{"compound": "Al(N(CH3)2)/CoAl(110) (Al/Co-terminated)", "method": "rev-vdW-DF2", "shortest bond from adsorbate Al to surface Co [Å]": 2.36, "shortest bond from adsorbate Al to surface Al [Å]": 2.75, "Al-N bond length within the adsorbate [Å]": 1.78, "C-N bond length within the adsorbate [Å]": 1.45}
{"compound": "AlMe2(OiPr) adsorbed on bare CoSi2(111), ending in a Si-Co-Si trilayer", "system": "0.91 intact molecules per nm²", "method": "r²SCAN+rVV10", "remark": "at best metastable, as a reacted form is lower in r2SCAN+rVV10", "shortest bond from adsorbate Al to surface Co [Å]": 2.61, "shortest bond from adsorbate O to surface Si [Å]": 1.73, "largest change in Al-O bond length on adsorption [Å]": 0.215, "largest change in C-O bond length on adsorption [Å]": 0.067, "largest change in Al-C bond length on adsorption [Å]": 0.041}